First-principles data

Na₂TiO₃ [C2/c, monoclinic] by r2SCAN -> εs 9.5